First-principles data

## wurtzite ZnO co-doped with Li (16.7% of cation sites) and B (16.7% of cation sites), fully relaxed, one Zn32Li8B8O48 SQS, uniform switching through the layered hexagonal (P6_3/mmc) structure
r2SCAN meta-GGA results
remark: not checked against measurements
barrier height for polarization switching: 166.0 meV per formula unit
energy of the switched state referenced to the as-built state, dopants staying on the same sites: 15.1 meV per formula unit
half of the polarisation reversal 2P_s along the c-axis: 89.1 μC cm⁻²

## aluminum-doped Hf0.5Zr0.5O2 in the polar Pca2_1 phase, Al on 6.25% of cation sites with compensating V_O on 1.56% of O sites, (001) epitaxial film, biaxial strain of -3%, alloy modelled by one Hf15Zr15Al2O63 SQS, spatially uniform switching by oxygen transit through the metal planes, via Pbcm
HSE06 on r²SCAN+rVV10 geometries results
remark: not checked against measurements
barrier height for polarization switching: 122.4 meV per formula unit

## polar Pca2₁ phase of HfO2 with 3.12 cat.% Sc and F on 1.56% of anion sites, zero pressure, single Hf31ScO63F SQS realization, lowest switching path found with all atoms free to move independently, 32 f.u.
DFT (PBEsol) results
remark: not checked against measurements
barrier height for polarization switching: 57.8 meV per formula unit

## wurtzite GaN with B on 16.7% of the cation sites, stress-free, one quasi-random Ga40B8N48 cell, lowest unconstrained path found for polarization reversal in 48 formula units
r²SCAN+rVV10 results
remark: not checked against measurements
barrier height for polarization switching: 112.1 meV per formula unit

## polar orthorhombic (Pca21) ZrO2 with Ba on 3.12% of the cation sites and compensating vacancies on 1.56% of the O sites, (001) film at -1% biaxial strain, one quasi-random Zr31BaO63 cell, uniform polarization reversal with oxygen crossing the cation planes, through Pbcm
r²SCAN+rVV10 results
remark: not checked against measurements
barrier height for polarization switching: 123.2 meV per formula unit
energy of the switched state referenced to the as-built state, dopants staying on the same sites: -0.1 meV per formula unit
half of the polarisation reversal 2P_s along the c-axis: 62.0 μC cm⁻²

## wurtzite GaN co-doped with Zn (16.7% of cation sites) and Hf (16.7% of cation sites), zero pressure, single Ga32Zn8Hf8N48 SQS realization, lowest switching path found with all atoms free to move independently, 48 f.u.
r2SCAN meta-GGA results
remark: not checked against measurements
barrier height for polarization switching: 81.5 meV per formula unit

## polar Pca2₁ phase of ZrO2 with 3.12 cat.% Nb and N on 1.56% of anion sites, 0 GPa, one Zr31NbO63N quasirandom supercell, spatially uniform +P to −P switching, cross-plane oxygen motion through Pbcm
DFT-LDA results
remark: not checked against measurements
barrier height for polarization switching: 128.6 meV per formula unit
energy of the switched state referenced to the as-built state, dopants staying on the same sites: 3.3 meV per formula unit
half of the polarisation reversal 2P_s along the c-axis: 65.9 μC cm⁻²

## gadolinium- and germanium-doped Pca2_1 Hf0.5Zr0.5O2 with the two dopants on 6.25% and 3.12% of the cation sites respectively and 1.56% of the O sites vacant for charge compensation, 0 GPa, one Zr15Hf14Gd2GeO63 quasirandom supercell, spatially uniform +P to −P switching, cross-plane oxygen motion through Pbcm
DFT (PBEsol) results
remark: not checked against measurements
barrier height for polarization switching: 138.2 meV per formula unit
energy of the switched state referenced to the as-built state, dopants staying on the same sites: 8.6 meV per formula unit
half of the polarisation reversal 2P_s along the c-axis: 69.0 μC cm⁻²

## polar orthorhombic (Pca21) Hf0.5Zr0.5O2 with Ca on 6.25% of the cation sites and Nb on 12.5% of the cation sites, stress-free, one quasi-random Hf13Zr13Nb4Ca2O64 cell, uniform polarization reversal with the polar and spacer layers swapping roles
r²SCAN+rVV10 results
remark: not checked against measurements
barrier height for polarization switching: 50.7 meV per formula unit
energy of the switched state referenced to the as-built state, dopants staying on the same sites: 5.2 meV per formula unit
half of the polarisation reversal 2P_s along the c-axis: 54.2 μC cm⁻²

## polar orthorhombic (Pca21) ZrO2 with Ti on 6.25% of the cation sites, biaxially strained (-3%) (111) film, single Zr30Ti2O64 SQS, coherent polarization reversal through the tetragonal structure
r2SCAN meta-GGA results
remark: not checked against measurements
barrier height for polarization switching: 18.3 meV per formula unit
energy of the switched state referenced to the as-built state, dopants staying on the same sites: -5.8 meV per formula unit
half of the polarisation reversal 2P_s along the c-axis: 56.3 μC cm⁻²

## HfO2 (Pca2₁), coherent (nucleation-free) switching via the tetragonal phase, (011) film, -2% biaxial strain
DFT-LDA results
remark: not checked against measurements
barrier height for polarization switching: 69.0 meV per formula unit
half of the polarisation reversal 2P_s along the c-axis: 60.5 μC cm⁻²

## Mo-doped polar orthorhombic (Pca2_1) HfO2 with Mo on 12.5% of the cation sites and compensating vacancies on 6.25% of the cation sites, zero pressure, single Hf26Mo4O64 SQS realization, lowest switching path found with all atoms free to move independently, 32 f.u.
DFT-LDA results
remark: not checked against measurements; the path passes a structure below both polar states; the saddle is unconfirmed
barrier height for polarization switching: 53.8 meV per formula unit

## polar Pca2₁ phase of ZrO2 with 6.25 cat.% Gd and F on 3.12% of anion sites, 0 GPa, one Zr30Gd2O62F2 quasirandom supercell, spatially uniform +P to −P switching, cross-plane oxygen motion through Pbcm
r²SCAN+rVV10 results
remark: not checked against measurements
barrier height for polarization switching: 134.6 meV per formula unit
energy of the switched state referenced to the as-built state, dopants staying on the same sites: 5.5 meV per formula unit
half of the polarisation reversal 2P_s along the c-axis: 65.6 μC cm⁻²

## wurtzite Al0.75Sc0.25N with La on 12.5% of the cation sites, stress-free, one quasi-random Al30Sc12La6N48 cell, uniform polarization reversal through the layered hexagonal structure
r²SCAN+rVV10 results
remark: not checked against measurements
barrier height for polarization switching: 169.5 meV per formula unit
energy of the switched state referenced to the as-built state, dopants staying on the same sites: 17.7 meV per formula unit
half of the polarisation reversal 2P_s along the c-axis: 107.0 μC cm⁻²

## polar orthorhombic (Pca21) HfO2 with Sc on 3.12% of the cation sites and Nb on 3.12% of the cation sites, unstressed, a single quasi-random Hf30ScNbO64 supercell, uniform P reversal in which polar and spacer layers trade places
HSE06 on r²SCAN+rVV10 geometries results
remark: not checked against measurements; may be too low, as this method's own top may lie elsewhere; another path to the same state is lower
barrier height for polarization switching: 41.6 meV per formula unit

## scandium-doped ZrO2 in the polar Pca2_1 phase, Sc on 6.25% of cation sites with compensating V_O on 1.56% of O sites, biaxially strained (+1%) (111) film, single Zr30Sc2O63 SQS, coherent polarization reversal through the tetragonal structure
HSE06 on r²SCAN+rVV10 geometries results
remark: not checked against measurements
barrier height for polarization switching: 29.6 meV per formula unit

## wurtzite-structure AlN with 8.33% of its cation sites occupied by Lu, -1% biaxially strained (0001) film, disorder represented by a single Al44Lu4N48 SQS, concerted polarization flip through the flat-layered hexagonal structure
DFT (PBEsol) results
remark: not checked against measurements
barrier height for polarization switching: 440.1 meV per formula unit
energy of the switched state referenced to the as-built state, dopants staying on the same sites: 0.2 meV per formula unit
half of the polarisation reversal 2P_s along the c-axis: 132.3 μC cm⁻²

## wurtzite-structure AlN with 8.33% of its cation sites occupied by B, +2% biaxially strained (0001) film, disorder represented by a single Al44B4N48 SQS, concerted polarization flip through the flat-layered hexagonal structure
DFT-LDA results
remark: not checked against measurements
barrier height for polarization switching: 267.6 meV per formula unit
energy of the switched state referenced to the as-built state, dopants staying on the same sites: 0.0 meV per formula unit

## wurtzite-structure AlN with 16.7% of its cation sites occupied by In, +1% biaxially strained (0001) film, disorder represented by a single Al40In8N48 SQS, concerted polarization flip through the flat-layered hexagonal structure
DFT-LDA results
remark: not checked against measurements
barrier height for polarization switching: 414.7 meV per formula unit
energy of the switched state referenced to the as-built state, dopants staying on the same sites: 0.2 meV per formula unit
half of the polarisation reversal 2P_s along the c-axis: 127.3 μC cm⁻²

## wurtzite ZnO with Mg on 16.7% of the cation sites, (0001) film at +2% biaxial strain, one quasi-random Zn40Mg8O48 cell, uniform polarization reversal through the layered hexagonal structure
HSE06 on r²SCAN+rVV10 geometries results
remark: not checked against measurements
barrier height for polarization switching: 163.9 meV per formula unit

## yttrium-doped ZrO2 in the polar Pca2_1 phase, Y on 6.25% of cation sites with compensating V_O on 1.56% of O sites, biaxially strained (0%) (001) film, single Zr30Y2O63 SQS, coherent polarization reversal through the tetragonal structure
HSE06 on r²SCAN+rVV10 geometries results
remark: not checked against measurements
barrier height for polarization switching: 31.4 meV per formula unit

## strontium-doped ZrO2 in the polar Pca2_1 phase, Sr on 3.12% of cation sites with compensating V_O on 1.56% of O sites, 0 GPa, one Zr31SrO63 quasirandom supercell, spatially uniform +P to −P switching, cross-plane oxygen motion through Pbcm
r2SCAN meta-GGA results
remark: not checked against measurements
barrier height for polarization switching: 139.6 meV per formula unit
energy of the switched state referenced to the as-built state, dopants staying on the same sites: -0.1 meV per formula unit
half of the polarisation reversal 2P_s along the c-axis: 65.9 μC cm⁻²

## wurtzite GaN co-doped with Mg (4.17% of cation sites) and Nb (2.08% of cation sites), fully relaxed, one Ga45Mg2NbN48 SQS, uniform switching through the layered hexagonal (P6_3/mmc) structure
r²SCAN+rVV10 results
remark: not checked against measurements
barrier height for polarization switching: 431.0 meV per formula unit
energy of the switched state referenced to the as-built state, dopants staying on the same sites: 0.4 meV per formula unit
half of the polarisation reversal 2P_s along the c-axis: 132.5 μC cm⁻²

## wurtzite-structure AlN with 27.1% of its cation sites occupied by Sc, 0% biaxially strained (0001) film, disorder represented by a single Al35Sc13N48 SQS, concerted polarization flip through the flat-layered hexagonal structure
DFT-LDA results
remark: not checked against measurements
barrier height for polarization switching: 226.5 meV per formula unit
energy of the switched state referenced to the as-built state, dopants staying on the same sites: 2.7 meV per formula unit

## wurtzite Al0.83Sc0.17N with Ga on 8.33% of the cation sites, stress-free, one quasi-random Al36Sc8Ga4N48 cell, uniform polarization reversal through the layered hexagonal structure
DFT-LDA results
remark: not checked against measurements
barrier height for polarization switching: 135.8 meV per formula unit
energy of the switched state referenced to the as-built state, dopants staying on the same sites: 1.3 meV per formula unit

## dysprosium-doped Hf0.5Zr0.5O2 in the polar Pca2_1 phase, Dy on 6.25% of cation sites with compensating V_O on 1.56% of O sites, unstressed, a single quasi-random Hf15Zr15Dy2O63 supercell, uniform P reversal in which polar and spacer layers trade places
DFT (PBEsol) results
remark: not checked against measurements
barrier height for polarization switching: 46.1 meV per formula unit
energy of the switched state referenced to the as-built state, dopants staying on the same sites: 17.0 meV per formula unit
half of the polarisation reversal 2P_s along the c-axis: 49.0 μC cm⁻²

## yttrium-doped Hf0.5Zr0.5O2 in the polar Pca2_1 phase, Y on 6.25% of cation sites with compensating V_O on 1.56% of O sites, (001) film with ε_xx = ε_yy = -3% in the film plane, one Hf15Zr15Y2O63 SQS supercell, homogeneous reversal, former spacer layers carrying the polarization afterwards and former polar layers acting as spacers
DFT-LDA results
remark: not checked against measurements
barrier height for polarization switching: 44.4 meV per formula unit
energy of the switched state referenced to the as-built state, dopants staying on the same sites: 26.7 meV per formula unit
half of the polarisation reversal 2P_s along the c-axis: 57.8 μC cm⁻²

## polar orthorhombic (Pca21) HfO2 with Sr on 3.12% of the cation sites and compensating vacancies on 1.56% of the O sites, (001) film at -2% biaxial strain, one quasi-random Hf31SrO63 cell, uniform polarization reversal with oxygen crossing the cation planes, through Pbcm
HSE06 on r²SCAN+rVV10 geometries results
remark: not checked against measurements
barrier height for polarization switching: 160.3 meV per formula unit

## wurtzite AlN with Mg on 4.17% of the cation sites and Si on 4.17% of the cation sites, stress-free, one quasi-random Al44Mg2Si2N48 cell, lowest unconstrained path found for polarization reversal in 48 formula units
r2SCAN meta-GGA results
remark: not checked against measurements
barrier height for polarization switching: 88.6 meV per formula unit

## Hf0.5Zr0.5O2 in the polar orthorhombic Pca2_1 structure with Al replacing 6.25% of the cations and O vacancies on 1.56% (compensating) and 1.56% (uncompensated) of the O sites, zero pressure, single Hf15Zr15Al2O62 SQS realization, lowest switching path found with all atoms free to move independently, 32 f.u.
DFT (PBEsol) results
remark: not checked against measurements; the saddle is unconfirmed; a path that begins at a vacancy wasn't tried
barrier height for polarization switching: 58.9 meV per formula unit

## polar Pca2₁ phase of ZrO2 with 6.25 cat.% Ga and F on 3.12% of anion sites, fully relaxed, one Zr30Ga2O62F2 SQS, uniform switching through the tetragonal P4_2/nmc structure
DFT (PBEsol) results
remark: not checked against measurements
barrier height for polarization switching: 36.8 meV per formula unit
energy of the switched state referenced to the as-built state, dopants staying on the same sites: 23.7 meV per formula unit
half of the polarisation reversal 2P_s along the c-axis: 46.0 μC cm⁻²

## wurtzite Zn0.67Mg0.33O with Be on 16.7% of the cation sites, stress-free, one quasi-random Zn24Mg16Be8O48 cell, lowest unconstrained path found for polarization reversal in 48 formula units
r²SCAN+rVV10 results
remark: not checked against measurements
barrier height for polarization switching: 45.7 meV per formula unit